{"formula": "BaAg8Zn4", "sg": "I4/mmm", "xc": "r2SCAN meta-GGA", "plasma frequency [eV]": 5.55, "rms Fermi velocity [×10⁵ m/s]": 7.49, "resistivity times mean free path [×10⁻¹⁶ Ω m²]": 12.8, "lowest plasma frequency [eV]": 5.32, "highest plasma frequency [eV]": 5.66, "resistivity times mean free path along best axis [×10⁻¹⁶ Ω m²]": 12.6}
{"formula": "Y3Sb2Se", "sg": "P-3m1", "xc": "r2SCAN+rVV10", "interband ε2 (0.5 eV)": 14, "interband ε2 (0.75 eV)": 3.3, "interband ε2 (1 eV)": 2.3, "interband ε2 (1.25 eV)": 4.0, "interband ε2 (1.5 eV)": 4.5, "interband ε2 (2 eV)": 7.3}
{"formula": "Ca(HF2)2", "sg": "Fddd", "xc": "r2SCAN shifted to the HSE06 gap", "onset of direct absorption at 1 per μm [eV]": 10.46, "theoretical onset above band gap [eV]": 0.31, "onset of direct absorption at 10 per μm [eV]": 10.97, "direct absorption at 589 nm [per μm]": 0.00, "efficiency of an ideal solar cell 0.5 μm thick by direct absorption [%]": 0.0}
{"formula": "TaNbCr4", "sg": "F-43m", "xc": "r2SCAN meta-GGA", "shear modulus [GPa]": 74.2, "Young's modulus [GPa]": 203, "Poisson ratio": 0.37, "density [g/cm³]": 9.73, "hydrostatic bulk modulus [GPa]": 252, "universal anisotropy index": 0.18}